Simulation summary

With r²SCAN, we obtain for orthorhombic Au$_5$Pd (Cmmm) a shear modulus μ of 25.1 GPa, a modulus of elasticity in tension of 71.6 GPa, a Poisson ratio of 0.42, a D$_{calc}$ of 17.7 g/cm3, a bulk modulus −V(∂P/∂V) of 158 GPa and an elastic anisotropy (universal index) of 1.1. With r²SCAN+rVV10, we obtain for orthorhombic PtNi$_2$Cs$_2$Se$_4$ (Fmmm) a mean Bader basin volume V$_{Bader}$ of Cs of 35.3 Å³, a mean Bader basin volume V$_{Bader}$ of Ni of 14.4 Å³, a mean Bader basin volume V$_{Bader}$ of Pt of 23.1 Å³ and a mean Bader basin volume V$_{Bader}$ of Se of 29.0 Å³.